First-principles data

formula & symmetry & method & result \\
\hline
CaCdC$_{2}$O$_{6}$ & #148 & PET-OMat-S (machine-learned potential) & volume 12.4 Å³ per atom \\
SnSi$_{7}$ & #38 & DFT-LDA & volume 21.0 Å³ per atom \\
InGaB$_{2}$N$_{4}$ & #38 & PBE0@PBE & calculated band gap 3.80 eV \\
Ni$_{7}$Pd & #225 & MACE-MPA-0 (machine-learned potential) & longitudinal speed of sound in a polycrystal 5.955 km/s; transverse speed of sound in a polycrystal 3.147 km/s; elastic Debye temperature 463.2 K \\